[hybrid DFT (HSE06)] monoclinic MgCdHg₂Se₄ [Pm]: density ρ = 6.203 g/cm3, mean nearest-neighbor separation = 2.625 angstrom, unit cell dimension a = 7.060 angstrom, b = 4.336 angstrom, c-axis lattice parameter = 7.466 angstrom, conventional unit-cell parameter β = 90.03 °